According to r²SCAN+rVV10, PrSF(001) on Si(110), lattice match 2 has a work of interfacial separation of 1.05 J/m^2, a minimum atom–atom distance between film and substrate of 2.23 Å and an interfacial dipole shift of -0.652 eV.